| Formula | Symmetry | Method | Result |
|---|---|---|---|
| α-NaFeO2 | - | DFT-HSE06 | calculated min. direct gap 3.49 eV |
| Cs2AgAuCl6 | C2221 | DFT-HSE06 | calculated bandgap 2.89 eV |
| rubidium vanadium tungsten chloride (RbVWCl6) | P3m1, No. 156 | r2SCAN+U | density 3.34 g/cm^3 |
| iron rhodium nitride (Fe6Rh2N) | Cmmm, No. 65 | DFT-r2SCAN | max. atomic moment 3.23 μ_B; net magnetization 2.15 T; magnitude of the spin polarisation P at the Fermi energy 39 %; energy of the lowest non-ferromagnetic order relative to the ferromagnetic state 26.3 meV per magnetic atom |